First-principles data

compound	space group	case	experiment	functional	remark	result
orthorhombic Rh5SiGe2	No. 26	-	-	HSE06	-	density of states within about 0.4 eV of the Fermi energy 0.369 states/eV per atom; mixing enthalpy with respect to Pbam Rh5Si3 and Pbam Rh5Ge3 13.30 meV per atom
trigonal Ca3STe2	No. 164	neutral interstitial lithium atom (Li_i), 24-site supercell	-	PBEsol	-	maximum atomic displacement in the host lattice 0.211 angstrom
tetragonal Ta2Se	No. 129	rhenium substitutional on tantalum (Re_Ta) (14-fold site), on 1 of 16 sublattice sites	-	MGGAC	-	density of states within about 0.4 eV of the Fermi energy 0.573 states/eV per atom
monoclinic ZrTl4S4	No. 12	calcium substitutional on thallium (Ca_Tl) (4-fold site), on 1 of 12 sublattice sites	-	optPBE-vdW	doubtful: it includes the strain energy of another functional's geometry	substitutional energy -1.71 eV
monoclinic BiIrP(001) surface	No. 14	5.9 Å thick	-	HSE06	-	theoretical bandgap 0.00 eV
La6In2Sb	-	(10-10) film, about 8 Å thick (on the ordered crystal's own axes), with Ga for the outermost In	-	r²SCAN	doubtful	density of states within about 0.2 eV of the Fermi energy 1.389 states/eV per atom
Nb14MoRh	P4/mmm	-	-	r²SCAN	-	density of states within about 0.4 eV of the Fermi energy 1.019 states/eV per atom
monoclinic Hg3CdGe2Te8	No. 5	-	-	LC-ωPBE	-	theoretical bandgap 5.59 eV
rhombohedral Ru4WTi3	No. 166	-	-	PBEsol	-	enthalpy of formation -0.48 eV atom⁻¹
monoclinic Sn4Cu2Ni	No. 12	-	-	vdW-DF2	-	density of states within about 0.2 eV of the Fermi energy 0.357 states/eV per atom
chalcopyrite GaAgSe2	No. 122	tellurium substitutional on selenium (Te_Se), on 1 of 16 sublattice sites	undoped GaAgSe2 (chalcopyrite, I-42d): band gap 1.8 eV (298 K)	r²SCAN0	-	theoretical maximum gap around the Fermi energy 2.238 eV; theoretical ε(lowest unoccupied) − ε(highest occupied) 2.238 eV
2H-BaNiO3	P63/mmc	(11-20) surface, 11.2 Å film	-	MACE-MPA-0+D3(BJ) (machine-learned potential)	-	surface energy σ 1.23 J m-2
tetragonal In4Ca9(101) surface	No. 87	9.8 Å thick	-	r²SCAN	-	surface energy σ 0.60 J m-2
monoclinic Ni8Fe3(001) surface	No. 12	8.6 Å thick	-	HSE12s	-	density of states within about 0.2 eV of the Fermi energy 0.164 states/eV per atom
monoclinic Ga2InBAs4(010) surface	No. 8	5.9 Å thick	-	HSE03	-	theoretical bandgap 0.48 eV
monoclinic CuBSSe	No. 9	-	-	DD-RSH-CAM	-	theoretical maximum gap around the Fermi energy 2.686 eV; theoretical ε(lowest unoccupied) − ε(highest occupied) 2.686 eV
hexagonal Pd3V(0001) surface	No. 194	6.6 Å thick	-	PBEsol	-	surface energy σ 1.86 J m-2
NdOBr	P4/nmm	-	-	PBEsol+SOC	-	highest spin moment of any atom 2.819 μ_B; maximum absolute m_orb over all atomic sites 2.257 μ_B
Hf3S3Se2Te	-	neutral hafnium vacancy (V_Hf) (next to 5 S and 1 Se) in a sheet, supercell size: 27 atoms, reference: pure elements	-	PET-OMAD-S (machine-learned potential)	-	E_form 6.34 eV
TbAgCu4	F-43m	Li substituting for Ag, 1 in 4	-	HSE06	-	density of states within about 0.4 eV of the Fermi energy 0.713 states/eV per atom; spin polarisation of the electronic states near the Fermi level -47.35 %; total magnetization of the cell 25.05 μ_B; highest spin moment of any atom 6.051 μ_B
tetragonal NiCo5NbTa	No. 123	iron substitutional on cobalt (Fe_Co) (next to 8 Co and 4 Nb), on 1 of 20 sublattice sites	-	PBEsol	-	density of states within about 0.4 eV of the Fermi energy 0.956 states/eV per atom; spin polarisation of the electronic states near the Fermi level -7.37 %; total magnetization of the cell 2.933 μ_B; highest spin moment of any atom 1.271 μ_B
trigonal V2HfBaO8	No. 164	niobium substitutional on vanadium (Nb_V), on 1 of 6 sublattice sites	-	PBEsol	-	substitutional energy -0.34 eV
orthorhombic MnMg2CaSe4	No. 69	-	-	LDA	-	highest spin moment of any atom 4.305 μ_B
monoclinic BeP2	No. 15	-	-	PBEsol	-	lattice parameter a 9.993 angstrom; unit-cell parameter b 9.992 angstrom; unit cell dimension c 7.867 angstrom; interaxial angle β in the conventional cell 108.5 °